First-principles data

| Compound | Symmetry | Functional | Remark | me* [m_0] |
|---|---|---|---|---|
| Li2ZnSiS2Te2 | C2 | DFT-PBEsol | doubtful | 0.32 |